## cubic calcium metasilicate perovskite (#221), Mg(Si), substituted fraction x = 1/8
HSE06 results
theoretical largest energy gap near the Fermi level: 6.364 eV

## In8TeS3Se4 (#6), neutral S(Se) (site 4 of 4), 32-atom host supercell
HSE06+D3(BJ) results
theoretical largest energy gap near the Fermi level: 1.330 eV
theoretical energy separation between the highest filled and lowest empty states: 1.330 eV

## paratellurite (tellurium dioxide), Hf(Te), substituted fraction x = 1/8
HSE06 results
theoretical largest energy gap near the Fermi level: 3.898 eV
theoretical energy separation between the highest filled and lowest empty states: 3.898 eV
observed: undoped TeO2 (α, P41212): optical gap 3.75 eV

## Tl2PdHg2Cl8 (#12)
r2SCANh results
theoretical largest energy gap near the Fermi level: 2.722 eV
theoretical energy separation between the highest filled and lowest empty states: 2.722 eV